Q: What does PBEsol give for BaO6SnSrZr in I4/mmm, tetragonal?
A: The electron effective mass is 0.32 m₀.

Task: estimate the SevenNet-0 (machine-learned potential) result for As2In3P in C2221, orthorhombic.
Answer: ΘD (elastic) 214.1 K

Task: estimate the PBE+D3(BJ) result for a Bi-on-Se substitution (next to 3 Mo) in ordered Mo0.5W0.5S1.5Se0.5 in P3m1, trigonal (1/6 substitution).
Answer: ΔE_sub 2.01 eV

Q: What does PBE give for an ordered HfTa0.5Nb0.5C2(010) slab in C2/m, monoclinic (4.8 Å slab)?
A: The density of states N(E) averaged over approximately EF ± 0.2 eV is 0.563 states/eV per atom.

Task: estimate the PBE result for a neutral Si vacancy (site 1 of 2) in HfZrSi2O8 in I-4m2 (36-atom cell) (remark: doubtful).
Answer: largest local spin magnetic moment μ_spin 0.505 Bohr magnetons

Q: What does PET-MAD-S 1.6 (machine-learned potential) give for a CoOPtSe(11-20) slab in R3m, rhombohedral (4.6 Å slab)?
A: The surface formation energy is 0.94 J/m^2.

Q: What does PBEsol give for a neutral Ga-on-In antisite in hexagonal InGaO3 in P63/mmc (30-atom cell)?
A: The calculated largest energy gap near the Fermi level is 1.387 eV and the calculated occupied-unoccupied gap is 1.387 eV.
As measured, undoped InGaO3 (β-Ga2O3 type, C2/m) has a band gap of 3.3 eV (approximate).

Q: What does SevenNet-0 (machine-learned potential) give for Sn substituting for Al (site 2 of 2) in Al2GaP3 in P3m1 (1 in 8)?
A: The ΔE_sub is 1.24 eV.

Task: estimate the r2SCAN result for an intermetallic Mo2Co2Ni(110) slab in I4/mmm, tetragonal (7.4 Å slab).
Answer: net spin moment 0.75 μ_B/atom

Q: What does r2SCAN+D3(BJ)-ATM give for the indium aluminum nitride In2AlN3 in Cm, monoclinic?
A: The VRH shear modulus G is 73.94 GPa, the Young's modulus E in the Hill approximation is 192.7 GPa, the Poisson's ratio from the Hill-averaged bulk and shear moduli is 0.303, the theoretical Vickers hardness (Hv, empirical model) is 11.16 GPa, the polycrystalline longitudinal elastic wave velocity vl is 6.555 km s⁻¹ and the transverse sound velocity vt of the polycrystalline aggregate is 3.484 km s⁻¹.

Task: estimate the RPBE result for a (001) slab of titanium nitride Ti2N in I41/amd, tetragonal (8.7 Å slab) (remark: doubtful: it includes the strain energy of another functional's geometry).
Answer: surface formation energy 1.60 J/m^2

Q: What does r2SCAN give for ordered Sn0.5Ge0.5N in Ima2, orthorhombic (remark: doubtful)?
A: The formation energy per atom is 0.01 eV/atom.

Q: What does WC give for an ordered Sc0.5In0.5N(110) slab in P4/mmm, tetragonal (9.1 Å slab)?
A: The E_vac − E_VBM is 3.82 eV.

Q: What does LDA give for a CsCl-type CsI(110) slab (6.4 Å slab)?
A: The CBM depth below vacuum is 1.79 eV.
When CsI (Pm-3m) is measured, the electron affinity is 0.1 eV.

Task: estimate the HSE06 result for a zinc-blende SeZn(110) slab in F-43m, cubic (11.8 Å slab).
Answer: E_vac − E_VBM 6.24 eV
In experiments on it, the ionisation energy is 6.82 eV ((110) face, photothreshold).

Task: estimate the LDA result for a neutral interstitial H atom in MoS2Se2V in P-6m2, hexagonal (vs. pure elements, 24 atoms/cell) (remark: doubtful: it includes the strain energy of another functional's geometry).
Answer: energy of formation -0.46 eV

Task: estimate the PBE result for a Te-on-Se substitution (6-fold site) in a sheet of bismuth selenide Bi3Se4 (1/16 substitution).
Answer: lattice constant a 4.356 Å, out-of-plane distance between the outermost atoms 10.35 Å, mean distance between the dopant and its 6 nearest neighbours 3.211 Å and relative change in area per atom 0.598 %

Q: What does LDA give for an As-on-Te substitution (site 6 of 7) in ordered WSe0.25Te1.75 in Cm, monoclinic (1/14 substitution) (remark: doubtful)?
A: The total spin magnetic moment of the cell is 0.011 Bohr magnetons and the largest local spin magnetic moment μ_spin is 0.002 Bohr magnetons.

Task: estimate the PBE+D3(BJ) result for a two-dimensional crystal of niobium tin sulfide NbSnS4 in P2/m, monoclinic (2L).
Answer: density of states N(E) averaged over approximately EF ± 0.2 eV 0.434 states/eV per atom

Q: What does PBEsol give for Hf substituting for Ti in TiNiSi2 in Pmmm (1 in 8)?
A: The density of states N(E) averaged over approximately EF ± 0.4 eV is 0.500 states/eV per atom.

Q: What does PBEsol give for an AsBrCoZn(11-20) slab in R3m, rhombohedral (5.3 Å slab)?
A: The density of states N(E) averaged over approximately EF ± 0.2 eV is 0.772 states/eV per atom.

Q: What does rev-vdW-DF2 give for a two-dimensional crystal of ordered GeSe0.5Te0.5 in P21/m, monoclinic (2L) (remark: doubtful: the cells may differ in a second way, such as a distortion that only some of them made, so their differences needn't come from the stated change)?
A: The out-of-plane distance between the outermost atoms is 20.54 Å and the mean layer spacing is 11.81 Å.

Q: What does PBEsol give for a gamma-CuI(110) slab (10.6 Å slab)?
A: The CBM depth below vacuum is 3.03 eV.
Measurements on CuI (F-43m) find an electron affinity of 3 eV.

Q: What does PBEsol give for NaTl-type AlLi?
A: The lattice constant a is 6.340 Å.
Experiment gives it a = 6.37 Å (NaTl type, 300 K).

Q: What does LDA give for the strontium ruthenium lead oxide Sr2RuPbO6 in C2/m, monoclinic?
A: The net spin moment is 0.14 μ_B/atom.

Q: What does PET-OMAD-S (machine-learned potential) give for tetragonal AgInSe2?
A: The incompressibility is 51 GPa.
When it is measured, the bulk modulus is 42 GPa (chalcopyrite).

Q: What does WC give for an Y-on-Hf substitution (site 2 of 2) in ordered Hf0.5Zr0.25Ti0.25Si in Pm, monoclinic ((001) biaxial strain ε∥ = +4.5% (ordered-cell indexing), 25% Y)?
A: The density of states N(E) averaged over approximately EF ± 0.4 eV is 0.374 states/eV per atom.

Q: What does PBEsol give for a (101) slab of copper oxide CuO in P42/mmc, tetragonal (10.1 Å slab)?
A: The WF is 5.48 eV.
In the lab, CuO (C2/c) shows a work function of 5.34 eV (photoelectric threshold of semiconductor, surface possibly not fully clean).

Q: What does PBE+D3(BJ) give for Al substituting for Si (site 1 of 2) in SnSi3O8 in C2 (1 in 6)?
A: The calculated largest energy gap near the Fermi level is 3.319 eV and the calculated occupied-unoccupied gap is 0.000 eV.

Task: estimate the PET-OMAD-S (machine-learned potential) result for the neutral Pd vacancy in MnP-type GePd (Ge-rich case, periodic cell with 32 atoms).
Answer: energy of formation 0.65 eV

Q: What does revPBE give for P substituting for S (site 2 of 5) in a sheet of Hf2Zr3S10 (1 in 20) (remark: doubtful)?
A: The total spin magnetic moment of the cell is 0.310 Bohr magnetons and the largest local spin magnetic moment μ_spin is 0.078 Bohr magnetons.

Task: estimate the BKS (force field) result for a (100) slab of stishovite (O2Si) in P42/mnm, tetragonal (12.7 Å slab).
Answer: surface formation energy 3.05 J/m^2
As measured, O2Si (phase not stated) has a mean surface energy of 0.307 J/m² (silica).